- Gd3CuO6 in No. 2, temperature: 300: Boltzmann equation in r2SCAN+U average phonon linewidth-to-frequency ratio at 300 K from the Boltzmann transport equation with r2SCAN+U 2.70 %, wave-like tunneling fraction of the lattice thermal conductivity at 300 K from the Boltzmann transport equation with r2SCAN+U 13.04 %
- Cr3Ta8O24 in No. 10, temperature: 300: Boltzmann equation in r2SCAN+U average phonon linewidth-to-frequency ratio at 300 K from the Boltzmann transport equation with r2SCAN+U 2.19 %, wave-like tunneling fraction of the lattice thermal conductivity at 300 K from the Boltzmann transport equation with r2SCAN+U 8.86 %
- Cu3MgFe2O8 in No. 12, temperature: 300, grain: 20: Boltzmann equation in r2SCAN+U average phonon linewidth-to-frequency ratio at 300 K from the Boltzmann transport equation with r2SCAN+U 1.18 %, wave-like tunneling fraction of the lattice thermal conductivity at 300 K from the Boltzmann transport equation with r2SCAN+U 2.49 %
- O'3-NaNiO2 in C2/m, temperature: 300, grain: 1: Boltzmann equation in r2SCAN+U average phonon linewidth-to-frequency ratio at 300 K from the Boltzmann transport equation with r2SCAN+U 1.60 %, wave-like tunneling fraction of the lattice thermal conductivity at 300 K from the Boltzmann transport equation with r2SCAN+U 1.00 %
- MgFeCrO4 in No. 91, temperature: 300: Boltzmann equation in r2SCAN+U average phonon linewidth-to-frequency ratio at 300 K from the Boltzmann transport equation with r2SCAN+U 0.55 %, wave-like tunneling fraction of the lattice thermal conductivity at 300 K from the Boltzmann transport equation with r2SCAN+U 1.65 %
- cupromolybdite (Cu3Mo2O9): Boltzmann equation in r2SCAN+U average phonon linewidth-to-frequency ratio at 300 K from the Boltzmann transport equation with r2SCAN+U 12.58 %
- MgFeGe2O6 in C2/c, temperature: 300: Boltzmann equation in r2SCAN+U average phonon linewidth-to-frequency ratio at 300 K from the Boltzmann transport equation with r2SCAN+U 1.32 %, wave-like tunneling fraction of the lattice thermal conductivity at 300 K from the Boltzmann transport equation with r2SCAN+U 4.48 %
- inverse spinel nickel ferrite in No. 91, temperature: 300, grain: 20: Boltzmann equation in r2SCAN+U average phonon linewidth-to-frequency ratio at 300 K from the Boltzmann transport equation with r2SCAN+U 1.20 %, wave-like tunneling fraction of the lattice thermal conductivity at 300 K from the Boltzmann transport equation with r2SCAN+U 2.56 %
- K2Cu(CO3)2 in Fdd2: Boltzmann equation in r2SCAN+U average phonon linewidth-to-frequency ratio at 300 K from the Boltzmann transport equation with r2SCAN+U 12.2 %